Simulation summary

TiO2 in the anatase structure with Ti-site substitution of 2 Ce per 8 f.u., one quasi-random cell, stress-free, space group P-1; HSE06 on r2SCAN+rVV10 geometries (remark: not checked against measurements; the anatase cell is partly reconstructed); calculated VBM–CBM gap: 3.26 eV
perovskite-type KTaO3, (001) film at -1% biaxial strain, space group P4mm, pseudocubic axes a ≤ b; LDA (remark: not checked against measurements; functionals disagree on how polar it is); mean polar displacement Δ_Ta along a: 0.000 angstrom; average polar displacement of Ta along b: 0.000 angstrom; mean Ta polar displacement along the c axis: 0.029 angstrom
SiO2 on Si3N4, N atom (bonded to 3 Si at 1.71 to 1.78 Å; 3.4 Å from the defect's centre; 3.7 Å into the amorphous Si3N4 from the interface) at an N vacancy (charge -3; 5.8 Å into the amorphous Si3N4 from the interface) in a stack; HSE06 ΔSCF (remark: atoms' shifts narrowly missed their lab check; one small model of the interface; atoms move off their sites; not converged with the cell's size); N 1s BE shift vs. the same atom without the defect: -1.67 eV
gaseous IrFCl3⁻, triplet, anion of: trichlorofluoroiridium; r2SCAN-D4//ωB97X-D3(BJ) (remark: the singlet is spin-contaminated, so the true gap is probably about twice this); E(singlet) − E(triplet): 0.24 eV
bare Ru(0001) as against amorphous SiO2 with 4.1 × 10¹⁴ OH/cm², initial uptake of tricarbonyl(trimethylenemethane)ruthenium after the inhibitor benzenethiol (100 Pa; a full layer wherever it stays), precursor at 10 Pa; transition-state theory on r2SCAN+rVV10 (no better than guessing on published processes) (remark: this method missed its lab check on sticking probabilities; first steps on ideal surfaces, not a film's selectivity; one patch of a glass that a learned potential made; the reference surface relaxed to a lower form; the slab has a lower form; this approach missed its lab check on selectivity; uptake on Ru(0001) is rough); log10 of the uptake rate ratio of Ru(0001) to SiO2 at 150 °C: -5.0
NiSi (Pnma, No. 62), unsupported (100) film with a thickness of 3.07 nm, made, 48 atomic layers, both faces Si-terminated and cut 0.87 Å above the next Ni layer, 300 K, current along [001]; r²SCAN (remark: not checked against measurements); width-normalised ballistic conductance for a chemical potential shift of -0.2 eV: 14.2 G₀/nm; width-normalised ballistic conductance for a chemical potential shift of -0.1 eV: 15.4 G₀/nm; width-normalised ballistic conductance for a chemical potential shift of +0.1 eV: 16.2 G₀/nm; width-normalised ballistic conductance for a chemical potential shift of +0.2 eV: 16.5 G₀/nm
amorphous Si3N4 with 4.3 NH2 and 4.3 NH per nm², reaction N-H* + Si2Cl6 → N-SiCl3* + SiHCl3, 1.16 nm² cell; r2SCAN+rVV10 (remark: not checked against measurements; its edge-sharing tetrahedra may be unusually reactive; one patch of a glass that a learned potential made; the slab has a lower form); reaction energy with the products still adsorbed, referenced to the separated reactants: -1.55 eV; overall energy change of reaction from isolated reactants to isolated products: -1.11 eV; desorption energy E_des of the gas-phase product: 0.45 eV
diamond cubic Si (Fd-3m), Zn on Si's site next to interstitial H, charge 0, spin 1/2, about C1 symmetry, nucleus: Si with 3 Si at 2.32 to 2.35 Å and 1 Zn at 2.39 Å, with the most spin; r2SCAN on HSE06 geometries (remark: probably depends on the cell's size; the isotropic part lacks core polarization); isotropic hyperfine interaction with the ²⁹Si nucleus: -45.0 MHz; b(²⁹Si) (A∥ = a + 2b): -19.1 MHz
Ru(0001) surface reaction step RuCl₄(s) + SiH₃(s) → RuCl₃(s) + SiH₃Cl(s), with (s) denoting an adsorbed surface species; harmonic transition-state theory on optB88-vdW//rev-vdW-DF2 (remark: the same calculation in rev-vdW-DF2 missed its lab check on barriers; only an estimate, as no saddle converged; a reactant or product has no intact minimum; further bonds break past the saddle); log10 k_fwd (s⁻¹ per site, unit coverages) at 200 °C: -0.6; log10 k_fwd (s⁻¹ per site, unit coverages) at 300 °C: 1.8; log10 k_fwd (s⁻¹ per site, unit coverages) at 400 °C: 3.5
TiB2 (P6/mmm, No. 191), vacancy-assisted silver migration, on Ti's site, paired with a vacancy of Ti; RPBE on r2SCAN geometries (remark: the same calculation in r2SCAN missed its lab check; may not be converged with the cell's size); activation energy of diffusion at a fixed vacancy concentration: 4.83 eV
two-atom system of uncharged Be and P in free space, lowest electronic state found, head-on collision, by centre-of-mass energy; scalar-relativistic CCSD(T) (remark: not checked against measurements); classical turning point at 1 eV: 1.535 angstrom; classical turning point at 3 eV: 1.424 angstrom; classical turning point at 10 eV: 1.202 angstrom; classical turning point at 30 eV: 0.925 angstrom; classical turning point at 100 eV: 0.628 angstrom; classical turning point at 300 eV: 0.4293 angstrom
Ni(dmap)2 adsorbed on Al/Ni-terminated NiAl(110) precovered with 12.2 Al per nm², 1.64 nm² cell, dmap: 1-dimethylamino-2-propoxide; rev-vdW-DF2; shortest O–Al bond length between adsorbate and surface: 1.87 angstrom; r(C–C) within the adsorbate: 1.52 angstrom; longest Ni-O bond length in the adsorbate: 1.93 angstrom; longest C-O bond length in the adsorbate: 1.45 angstrom; longest Ni-N bond length in the adsorbate: 1.96 angstrom; longest C-N bond length in the adsorbate: 1.50 angstrom